Calculated properties

At the HSE06 level, Cu2SiS3 (Imm2) shows a ΔE_f of -0.57 eV/atom.
At the r2SCAN level, Zr32N43 (C2/m) shows a ΔE_f of -1.76 eV/atom.
At the r2SCAN level, Co2GaGeSb (P3m1) shows a ΔE_f of 0.07 eV/atom.
At the HSEsol level, Be7ZnCu15TlGe8Te32 (P1, no. 1) shows a ΔE_f of -0.24 eV/atom.
At the r2SCAN level, Al8Rh10CsTe2 (I4/mmm, no. 139) shows a ΔE_f of -1.03 eV/atom.
According to r2SCAN, Co7Zr4Si6 (Im-3m, no. 229) has a ΔE_f of -0.71 eV/atom.
At the r2SCAN level, Al12Ga (P-1, no. 2) shows a ΔE_f of 0.01 eV/atom.
At the r2SCAN level, Hg11Ba (I41/amd, no. 141) (NSP calculation) shows a ΔE_f of -0.16 eV/atom.
At the LDA level, Sn8Cu7Cs (P-3m1, no. 164) shows a ΔE_f of -0.05 eV/atom.
According to r2SCAN+rVV10, W2InRbO8 (P2/c, no. 13) has a ΔE_f of -2.29 eV/atom.
At the r2SCAN level, In3Cu3AgLuSi4S16 (P-4, no. 81) shows a ΔE_f of -0.79 eV/atom.
According to r2SCAN, sodium metathioantimonite (R3, no. 146) has a ΔE_f of -0.71 eV/atom.
According to r2SCAN, Ti3B27O9N25 (P1) has a ΔE_f of -1.71 eV/atom.
According to r2SCAN, monoclinic silver orthovanadate has a ΔE_f of -1.26 eV/atom.
According to r2SCANh, Te16SeO47 (C2, no. 5) has a ΔE_f of -0.84 eV/atom.
According to r2SCAN+rVV10, TiAu2K2Te4 (C222, no. 21) has a ΔE_f of -0.77 eV/atom.
At the r2SCAN level, Li7MgGa3Al4O15 (C2/m) shows a ΔE_f of -2.64 eV/atom.
At the rev-vdW-DF2 level, SrH2S4 (P21/c) shows a ΔE_f of -0.64 eV/atom.
At the r2SCAN+rVV10 level, MoGa31Sn8Sb16Te8 (Cm) shows a ΔE_f of -0.14 eV/atom.
At the r2SCAN+rVV10 level, PdCO3 (P-3m1, no. 164) shows a ΔE_f of -0.93 eV/atom.
According to r2SCAN, SrAl2Ge2 (I4/mmm) has a ΔE_f of -0.41 eV/atom.
At the r2SCAN level, CuHg (P4/nmm) shows a ΔE_f of 0.16 eV/atom.
At the r2SCAN level, Ni7Hf (Fm-3m, no. 225) shows a ΔE_f of -0.12 eV/atom.
According to HSE06, Li6O2Te (Pmmn, no. 59) has a ΔE_f of -1.51 eV/atom.
According to r2SCAN, MnSi2 (Cmce) has a ΔE_f of -0.21 eV/atom.
At the r2SCAN level, Hf4Zn2N3 (P63/mmc, no. 194) shows a ΔE_f of -1.26 eV/atom.
According to r2SCANh, Ca7Y5Os4O24 (P1) has a ΔE_f of -2.78 eV/atom.
According to r2SCAN, PaGdO4 (P4/mmm, no. 123) has a ΔE_f of -3.96 eV/atom.
According to r2SCAN+rVV10, rock-salt MgS (Fm-3m) has a ΔE_f of -1.70 eV/atom. As measured, it has a formation enthalpy of -346 kJ/mol (298.15 K).
At the r2SCAN level, Cs6Cu12ScTi2Mo2ReTe8Se12S4 (Pm) shows a ΔE_f of -0.73 eV/atom.
According to PBEsol, pentavanadium octasulfide (C2/m, no. 12) has a ΔE_f of -1.05 eV/atom.
At the HSE06+D3 level, CdMgGe2N4 (P21, no. 4) shows a ΔE_f of -0.41 eV/atom.